crystal; space group; case; functional; result
VNaCs₂I₆; P3̄m1, No. 164; +4.5% shear strain between [1-100] and [0001]; hybrid DFT (HSE06); maximum atom-resolved spin moment 1.996 μB
Ga₂GeO₅; Cmcm, No. 63; -; SevenNet-l3i5 (machine-learned potential); atomic volume 11.2 Å^3/atom
Lu₂O₃; Cmcm, No. 63; -3% biaxial strain in the (010) plane, other dimensions held; PET-MAD-S 1.6+D3(BJ) (machine-learned potential); "ΔE vs. the undeformed cell 28.55 meV atom⁻¹; mean biaxial stress (tension positive) -13.25 GPa"
MgBa₂SeO₆; Fm3̄m, No. 225; +2.4% biaxial strain in the (001) plane; DFT (PBEsol); atomic volume 12.8 Å^3/atom